{"formula": "intermetallic Ti3Ru", "sg": "P4/mmm", "xc": "HSE", "remark": "doubtful: it includes the strain energy of another functional's geometry", "energy relative to the Immm phase [meV atom⁻¹]": 48.05}